Simulation summary

Ge(111), with one H on each top Ge atom, etch step (*Ge)GeI3 → *GeI + GeI2(g) (GeI2 leaving; once the site has reacted with 2 HI), 1.25 nm² cell by r2SCAN+rVV10 → zero-point contribution to ΔE<sub>rxn</sub> to the separated products -0.02 eV
otherwise clean (10-10)-oriented InN surface, reaction SiH3* + H* → SiH2* + H2(g) (elimination from an adsorbed fragment; the group's H leaves with the other site's H) at two bonded surface atoms (In-H and N-SiH3), cell cross-section 1.61 nm² parallel to the surface by r2SCAN+rVV10 → ZPE(separated products) − ZPE(initial state) -0.17 eV
SiO<sub>2</sub>(101) (α-cristobalite, 4.9 single silanols/nm²), reaction O-GaEt2* + OH → O-GaEt(CH2CH2)* + H2O (hydrogen abstraction by a radical; following O-H* + GaEt3 → O-GaEt2* + C2H6; the grafted Ga is bonded to one O and one OH of the surface), calculated in a cell of 1.63 square nanometers by r2SCAN+rVV10 → vibrational zero-point energy of the separated products relative to the separated reactants -0.04 eV
(110) surface of silicon with every outermost atom terminated by a single hydrogen atom, etch step (*Si)(*SiH)2Si• + ClF3(g) → (*Si)(*SiH)2SiF + ClF2(g) (the dangling bond taking F from ClF3), computational cell spanning 1.25 nm² in the surface plane by r2SCAN+rVV10 (remark: a structure isn't fully relaxed; other bonds change too) → vibrational zero-point energy of the separated products relative to that of the separated reactants -0.03 eV